DFT results

When the (2-12) surface plane of NbS2F2 (P-1) (top layer 2 F (out of SF2), then S (out of Nb2S2), SF2, Nb2S (out of Nb2S2), S (out of SF2) and SF2, from the bulk band edges) is calculated with HSE, the electron affinity χ is 3.90 eV.